DFT results

| Formula | System | Theory | Remark | Initial-state chemical shift of the O 1s binding energy from its mean in the defect-free film [eV] | Initial-state chemical shift of the O 1s XPS binding energy from the same atom's defect-free value [eV] |
|---|---|---|---|---|---|
| InGaZnO4 in the amorphous state | O atom (bonded to 4 In; 3.32 Å from the defect) at an O vacancy holding two H (charge 0; as two H on metals; the missing O was bonded to 3 In and 1 Zn; nearest metals In at 2.1 Å, In at 2.3 Å, Zn at 2.3 Å, In at 2.4 Å and Zn at 2.9 Å) | r²SCAN | not checked against measurements; a learned potential made the glass; includes a lasting rearrangement of the glass; with the core hole its sign may differ | 0.27 | 0.26 |